DFT results

Formula & Symmetry & Functional & Calculated band gap with all the Na removed [eV] \\
\hline
NaFe(SO4)F & C2/c & r2SCAN meta-GGA & 1.97 \\